DFT results

When an O atom (bonded to 2 In and 2 Zn; 2.99 Å from the defect) at interstitial H (charge +1; as a hydroxyl; nearest metals Zn at 2.3 Å, Zn at 2.4 Å, Zn at 2.5 Å, Zn at 2.6 Å and Zn at 3.1 Å) in a-InZnO (In:Zn = 1:5) is calculated with r²SCAN (remark: such values missed their lab check; a learned potential made the glass; the sign means little, as η is near 1), the ¹⁷O quadrupolar coupling constant C_Q is -2.35 MHz and the η_Q is 0.90.
When an O atom (bonded to 4 In; 3.10 Å from the defect) at interstitial H (charge +1; as a hydroxyl; nearest metals In at 2.6 Å, In at 2.6 Å, In at 2.6 Å, In at 2.7 Å and In at 2.8 Å) in a-In2O3 is calculated with LAK on r²SCAN geometries (remark: such values missed their lab check; a learned potential made the glass), the ¹⁷O quadrupolar coupling constant C_Q is -2.30 MHz.
When an O atom (bonded to 1 In, 2 Ga and 1 Zn; 3.08 Å from the defect) at interstitial H (charge +1; as a hydroxyl; nearest metals Ga at 2.2 Å, Zn at 2.4 Å, Ga at 2.7 Å, In at 2.8 Å and In at 2.9 Å) in amorphous mixed oxide of indium, gallium and zinc in the atomic proportions 1:4:1 is calculated with LAK on r²SCAN geometries (remark: such values missed their lab check; a learned potential made the glass), the ¹⁷O quadrupolar coupling constant C_Q is -1.44 MHz.
When an O atom (bonded to 1 In, 1 Ga and 2 Zn; 3.13 Å from the defect) at an O vacancy holding two H (charge +2; as one H on metal and a hydroxyl; the missing O was bonded to 3 In and 1 Zn; nearest metals In at 2.0 Å, Zn at 2.3 Å, In at 2.4 Å, In at 2.8 Å and Zn at 2.8 Å) in amorphous In-Ga-Zn oxide (In:Ga:Zn = 2:1:3) is calculated with LAK on r²SCAN geometries (remark: such values missed their lab check; a learned potential made the glass), the ¹⁷O quadrupolar coupling constant C_Q is 2.35 MHz.
When an O atom (bonded to 1 In and 2 Ga; 3.90 Å from the defect) at an O vacancy holding one H (charge -1; as H on metal; the missing O was bonded to 2 In and 1 Ga; nearest metals Ga at 1.5 Å, In at 1.8 Å, In at 2.3 Å, Ga at 3.0 Å and Ga at 3.3 Å) in a-InGaO (In:Ga = 1:1) is calculated with r²SCAN (remark: such values missed their lab check; a learned potential made the glass; it may ionize in a larger cell; metals trap two of the electrons, and in HSE06 such forms are almost never as stable as charge +1), the ¹⁷O quadrupolar coupling constant C_Q is 5.87 MHz and the η_Q is 0.31.
When an O atom (bonded to 1 Ga and 3 Zn; 2.75 Å from the defect) at an O vacancy holding two H (charge 0; as two H on metals; the missing O was bonded to 2 Ga and 1 Zn; nearest metals Zn at 1.7 Å, Ga at 2.3 Å, Ga at 2.3 Å, Zn at 3.4 Å and Ga at 3.4 Å) in amorphous Ga-Zn oxide (Ga:Zn = 1:2) is calculated with r²SCAN (remark: such values missed their lab check; a learned potential made the glass), the ¹⁷O quadrupolar coupling constant C_Q is 3.14 MHz and the η_Q is 0.82.
When an O atom (bonded to 2 In and 2 Ga at 1.93 to 2.25 Å) in a-InGaO (In:Ga = 1:2) (defect-free, quenched sample 6) is calculated with LAK on r²SCAN geometries (remark: such values missed their lab check; a learned potential made the glass), the ¹⁷O quadrupolar coupling constant C_Q is 2.98 MHz.
We ran LAK on r²SCAN geometries on an O atom (bonded to 2 Ga and 1 Zn at 1.84 to 1.95 Å) in amorphous Ga-Zn oxide (Ga:Zn = 1:1) (defect-free, quenched sample 5) (remark: such values missed their lab check; a learned potential made the glass) and found that its ¹⁷O quadrupolar coupling constant C_Q is 6.15 MHz.
When an O atom (bonded to 1 In, 1 Ga and 2 Zn at 1.85 to 2.30 Å) in amorphous mixed oxide of indium, gallium and zinc in the atomic proportions 1:3:6 (defect-free, quenched sample 7) is calculated with r²SCAN with semicore states (remark: such values missed their lab check; a learned potential made the glass), the ¹⁷O quadrupolar coupling constant C_Q is -4.05 MHz.
We ran HSE06 on r²SCAN geometries on an O atom (neighbours Ga at 1.85 Å (which has 4 O), Ga at 1.86 Å (4 O), Zn at 2.00 Å (4 O); 3.36 Å from the defect) at an O vacancy (charge +2; the missing O was bonded to 2 Ga and 1 Zn; nearest metals Zn at 2.1 Å, Ga at 2.3 Å, Ga at 2.9 Å, Ga at 3.0 Å and Zn at 3.7 Å) in amorphous mixed oxide of indium, gallium and zinc in the atomic proportions 1:2:1 (remark: such values missed their lab check; a learned potential made the glass) and found that its ¹⁷O quadrupolar coupling constant C_Q is -3.04 MHz and its η_Q is 0.80.
We ran HSE06 on r²SCAN geometries on an O atom (bonded to 2 Ga and 1 Zn; 2.72 Å from the defect) at interstitial H (charge -1; as a hydroxyl; nearest metals Ga at 2.4 Å, Zn at 2.5 Å, Zn at 2.6 Å, Zn at 2.6 Å and Ga at 2.7 Å) in a-GaZnO (Ga:Zn = 2:1) (remark: such values missed their lab check; a learned potential made the glass; metals trap two of the electrons; includes a lasting rearrangement of the glass) and found that its ¹⁷O quadrupolar coupling constant C_Q is 3.93 MHz.
We ran LAK on r²SCAN geometries on an O atom (bonded to 2 In, 1 Ga and 1 Zn; 3.60 Å from the defect) at an O vacancy (charge +2; the missing O was bonded to 1 In and 2 Ga; nearest metals Ga at 2.1 Å, Ga at 2.2 Å, In at 2.8 Å, In at 3.4 Å and In at 3.5 Å) in amorphous In-Ga-Zn oxide (In:Ga:Zn = 3:1:1) (remark: such values missed their lab check; a learned potential made the glass) and found that its ¹⁷O quadrupolar coupling constant C_Q is 3.49 MHz.
When an O atom (bonded to 4 In at 2.13 to 2.40 Å) (the higher in coupling of 2 such) in amorphous In-Zn oxide (In:Zn = 5:1) (defect-free, quenched sample 5) is calculated with r²SCAN with semicore states (remark: such values missed their lab check; a learned potential made the glass), the ¹⁷O quadrupolar coupling constant C_Q is 3.60 MHz.
We ran LAK on r²SCAN geometries on an O atom (bonded to 3 Ga; 3.23 Å from the defect) at an O vacancy (charge 0; the missing O was bonded to 3 Ga; nearest metals Ga at 1.5 Å, Ga at 1.5 Å, Ga at 2.0 Å, Ga at 3.2 Å and Zn at 3.3 Å) in amorphous Ga-Zn oxide (Ga:Zn = 5:1) (remark: such values missed their lab check; a learned potential made the glass) and found that its ¹⁷O quadrupolar coupling constant C_Q is 4.47 MHz.
We ran r²SCAN on an O atom (bonded to 1 In and 3 Zn; 3.90 Å from the defect) at an O vacancy (charge +2; the missing O was bonded to 2 In and 1 Zn; nearest metals In at 2.4 Å, Zn at 2.6 Å, In at 2.8 Å, In at 3.0 Å and In at 3.1 Å) in a-InZnO (In:Zn = 2:1) (remark: such values missed their lab check; a learned potential made the glass) and found that its ¹⁷O quadrupolar coupling constant C_Q is -3.17 MHz and its η_Q is 0.70.
When an O atom (bonded to 3 In and 1 Ga; 3.99 Å from the defect) at an O vacancy holding one H (charge +1; as H on metal; the missing O was bonded to 3 In and 1 Ga; nearest metals Ga at 2.0 Å, In at 2.1 Å, In at 2.2 Å, In at 2.4 Å and In at 3.6 Å) in amorphous In-Ga oxide (In:Ga = 3:1) is calculated with r²SCAN (remark: such values missed their lab check; a learned potential made the glass), the ¹⁷O quadrupolar coupling constant C_Q is 2.22 MHz and the η_Q is 0.73.
When an O atom (of a hydroxyl; neighbours In at 2.09 Å (which has 5 O), In at 2.16 Å (6 O); H at 0.986 Å; 0.99 Å from the defect) at interstitial H (charge +1; as a hydroxyl; nearest metals Ga at 2.4 Å, In at 2.5 Å, In at 2.5 Å, Zn at 2.7 Å and Ga at 2.9 Å) in amorphous mixed oxide of indium, gallium and zinc in the atomic proportions 1:3:2 is calculated with HSE06 on r²SCAN geometries (remark: such values missed their lab check; a learned potential made the glass), the ¹⁷O quadrupolar coupling constant C_Q is 7.06 MHz and the η_Q is 0.31.
We ran LAK on r²SCAN geometries on an O atom (bonded to 2 In and 1 Ga; 2.93 Å from the defect) at an O vacancy (charge +2; the missing O was bonded to 2 In and 1 Zn; nearest metals Zn at 2.2 Å, In at 2.6 Å, In at 2.6 Å, Zn at 2.9 Å and In at 3.1 Å) in amorphous In-Ga-Zn oxide (In:Ga:Zn = 3:1:2) (remark: such values missed their lab check; a learned potential made the glass) and found that its ¹⁷O quadrupolar coupling constant C_Q is 4.55 MHz.
When an O atom (bonded to 3 Ga at 1.88 to 1.91 Å) in a-InGaO (In:Ga = 1:5) (defect-free, quenched sample 3) is calculated with r²SCAN with semicore states (remark: such values missed their lab check; a learned potential made the glass), the ¹⁷O quadrupolar coupling constant C_Q is 7.52 MHz.
When an O atom (bonded to 4 Ga at 1.87 to 2.14 Å) in amorphous mixed oxide of indium, gallium and zinc in the atomic proportions 2:3:1 (defect-free, quenched sample 3) is calculated with r²SCAN with semicore states (remark: such values missed their lab check; a learned potential made the glass), the ¹⁷O quadrupolar coupling constant C_Q is 2.68 MHz.
We ran LAK on r²SCAN geometries on an O atom (bonded to 4 Zn; 3.13 Å from the defect) at an O vacancy holding two H (charge 0; as two H on metals; the missing O was bonded to 1 Ga and 3 Zn; nearest metals Ga at 1.6 Å, Zn at 2.1 Å, Zn at 2.2 Å, Zn at 3.0 Å and Zn at 3.5 Å) in a-GaZnO (Ga:Zn = 1:5) (remark: such values missed their lab check; a learned potential made the glass; includes a lasting rearrangement of the glass) and found that its ¹⁷O quadrupolar coupling constant C_Q is -1.36 MHz.
We ran HSE06 on r²SCAN geometries on an O atom (bonded to 2 In and 1 Zn; to 3 In and 1 Zn without the defect; 2.62 Å from the defect) at an O vacancy holding one H (charge -1; as H on metal; the missing O was bonded to 3 In and 1 Zn; nearest metals Zn at 1.8 Å, In at 1.9 Å, Zn at 2.0 Å, In at 2.8 Å and In at 3.7 Å) in a-InZnO (In:Zn = 1:3) (remark: such values missed their lab check; a learned potential made the glass; it may ionize in a larger cell; metals trap two of the electrons, and in HSE06 such forms are almost never as stable as charge +1; includes a lasting rearrangement of the glass) and found that its ¹⁷O quadrupolar coupling constant C_Q is 4.01 MHz.
When an O atom (bonded to 1 In, 1 Ga and 2 Zn; 3.88 Å from the defect) at interstitial H (charge +1; as a hydroxyl; nearest metals In at 2.5 Å, Zn at 2.5 Å, Zn at 2.8 Å, In at 2.9 Å and In at 3.0 Å) in amorphous mixed oxide of indium, gallium and zinc in the atomic proportions 3:2:1 is calculated with HSE06 on r²SCAN geometries (remark: such values missed their lab check; a learned potential made the glass), the ¹⁷O quadrupolar coupling constant C_Q is -3.68 MHz.
We ran LAK on r²SCAN geometries on an O atom (bonded to 2 In and 1 Zn; to 3 In and 1 Zn without the defect; 2.91 Å from the defect) at interstitial H (charge +1; as a hydroxyl; nearest metals Zn at 2.5 Å, Zn at 2.5 Å, Zn at 2.7 Å, Zn at 2.7 Å and In at 2.8 Å) in a-InZnO (In:Zn = 1:2) (remark: such values missed their lab check; a learned potential made the glass) and found that its ¹⁷O quadrupolar coupling constant C_Q is -1.96 MHz.
We ran r²SCAN on an O atom (bonded to 1 In, 1 Ga and 1 Zn; to 2 In, 1 Ga and 1 Zn without the defect; 2.61 Å from the defect) at an O vacancy (charge +2; the missing O was bonded to 4 In; nearest metals In at 2.2 Å, In at 2.4 Å, In at 2.5 Å, In at 2.7 Å and In at 3.6 Å) in amorphous mixed oxide of indium, gallium and zinc in the atomic proportions 4:1:1 (remark: such values missed their lab check; a learned potential made the glass) and found that its ¹⁷O quadrupolar coupling constant C_Q is 2.91 MHz and its η_Q is 0.83.
When an O atom (bonded to 2 In and 1 Ga; 3.90 Å from the defect) at interstitial H (charge -1; as a hydroxyl; nearest metals Zn at 2.4 Å, In at 2.5 Å, Zn at 2.7 Å, In at 2.9 Å and In at 3.0 Å) in amorphous mixed oxide of indium, gallium and zinc in the atomic proportions 2:1:2 is calculated with r²SCAN (remark: such values missed their lab check; a learned potential made the glass; it may ionize in a larger cell; metals trap two of the electrons, and in HSE06 such forms are almost never as stable as charge +1), the ¹⁷O quadrupolar coupling constant C_Q is 5.29 MHz and the η_Q is 0.10.
We ran LAK on r²SCAN geometries on an O atom (bonded to 3 In and 1 Zn; 3.42 Å from the defect) at an O vacancy (charge +2; the missing O was bonded to 1 In and 2 Ga; nearest metals Ga at 2.0 Å, In at 2.1 Å, In at 2.8 Å, Ga at 3.0 Å and Ga at 3.1 Å) in amorphous InGaZnO4 quenched at 270 K/ps (remark: such values missed their lab check; a learned potential made the glass) and found that its ¹⁷O quadrupolar coupling constant C_Q is -0.95 MHz.
When an O atom (bonded to 2 In and 2 Zn at 1.98 to 2.19 Å) in a-InZnO (In:Zn = 1:1) (defect-free, quenched sample 6) is calculated with LAK on r²SCAN geometries (remark: such values missed their lab check; a learned potential made the glass), the ¹⁷O quadrupolar coupling constant C_Q is 2.58 MHz.